First-principles data

DFT-r2SCAN predicts that Li3Ba2NbN4(001) surface (C2/c) (19.1 Å film) has a CBM depth below vacuum of 1.1 eV. DFT-HSE06 predicts that Cd4ZnS4Te(11-20) surface (R3m) (4.1 Å film) has a CBM depth below vacuum of 3.3 eV. BEEF-vdW gives Rb2CdCl2Br2(100) surface (I4/mmm) (10.4 Å film) a CBM depth below vacuum of 3.4 eV. DFT-r2SCAN gives Cs2SrMnBr6(10-10) surface (P-3m1) (13.3 Å film) a CBM depth below vacuum of 2.2 eV. DFT-r2SCAN predicts that LaCrF6(001) surface (Fm-3m) (12.6 Å film) has a CBM depth below vacuum of 3.9 eV. rMS-RPBEl predicts that a (110) film of PbSbO2I (about 11 Å thick (on the ordered crystal's own axes), with Br for the outermost I) has a CBM depth below vacuum of 3.2 eV. r²SCAN+D3(BJ)-ATM predicts that a nanosheet of AsS2 (C2) (1 layer) has a CBM depth below vacuum of 3.4 eV. DFT (LDA) predicts that MnSe2O5(001) surface (C2/c) (7.6 Å film) has a CBM depth below vacuum of 3.4 eV. DFT-r2SCAN gives δ-lithium aluminium oxide(110) surface (8.2 Å film) a CBM depth below vacuum of 1.6 eV. MS-B86bl predicts that GaAlBi2(110) surface (I-42d) (4.5 Å film) has a CBM depth below vacuum of 3.5 eV. r²SCAN+SOC gives Cs4BeP2(11-20) surface (R-3m) (9.0 Å film) a CBM depth below vacuum of 1.5 eV. DFT-r2SCAN predicts that the (11-20) surface of CaTlSbCl6 (P312) (3.5 Å film) has a CBM depth below vacuum of 4.2 eV. DFT-PBEsol predicts that InAl3As4(11-20) surface (P3m1) (10.2 Å film) has a CBM depth below vacuum of 4.0 eV. HISS predicts that a nanosheet of germanium diarsenide has a CBM depth below vacuum of 3.7 eV. DFT-PBEsol gives Cu2SiTe3(010) surface (Fdd2) (12.5 Å film) a CBM depth below vacuum of 4.9 eV. DFT-HSE06 predicts that KVCl6(110) surface (F-43m) (10.2 Å film) has a CBM depth below vacuum of 6.1 eV. rev-vdW-DF2 predicts that TeSe5(100) surface (C2) (5.3 Å film) has a CBM depth below vacuum of 5.5 eV. MS-B86bl gives SrBeAsH(11-20) surface (P3m1) (4.0 Å film) a CBM depth below vacuum of 2.1 eV. DFT-r2SCAN gives Ba4Bi2S(010) surface (C2/m) (9.6 Å film) a CBM depth below vacuum of 1.8 eV. HSE12s predicts that a nanosheet of astatine (Cmce) (2 layers) has a CBM depth below vacuum of 4.8 eV. r²SCAN+rVV10 gives a nanosheet of NbO2I (Pnma) (1 layer) a CBM depth below vacuum of 4.8 eV. HSEsol gives a nanosheet of MoSSe (Pmma) (1 layer) a CBM depth below vacuum of 3.9 eV. DFT-HSE06 predicts that a Bi-for-Te substitution in a sheet of MoSeTe (1 in 12) has a CBM depth below vacuum of 4.7 eV. DFT-PBEsol predicts that a (100)-cut slab of TlHF2 (about 9 Å thick (on the ordered crystal's own axes), with Cl for the outermost F) has a CBM depth below vacuum of 4.6 eV.